[HSE06] cubic TaScCa₂O₆ (#225): density = 5.193 g/cm3, average nearest-neighbor distance ⟨dNN⟩ = 2.143 Å, unit-cell edge length a = 8.011 Å, mean Ta-site bond distance (CN = 6) = 1.960 Å
[HLE17] triclinic C₂₂H₁₉NOSe (#1), at 3 GPa: calculated band-gap energy = 2.1 eV